DFT results

1. FeB-type TiSi(010) surface (No. 62), d_slab = 5.5 Å: PBE mean nearest-neighbor separation 2.450 angstrom, film thickness t from the outermost nuclear positions 3.895 angstrom, smallest interatomic separation 2.375 angstrom
2. HfZrTiN3 (Imm2), (010) surface, 4.5 Å film: PBE mean nearest-neighbor separation 2.157 angstrom, film thickness t from the outermost nuclear positions 2.452 angstrom, smallest interatomic separation 2.126 angstrom
3. PtHfSi(010) surface (No. 62), d_slab = 7.8 Å: r²SCAN mean nearest-neighbor separation 2.512 angstrom, film thickness t from the outermost nuclear positions 6.190 angstrom, smallest interatomic separation 2.348 angstrom
4. NiRuGe2(100) surface (No. 4), d_slab = 9.5 Å: PBE mean nearest-neighbor separation 2.431 angstrom, film thickness t from the outermost nuclear positions 8.162 angstrom, smallest interatomic separation 2.375 angstrom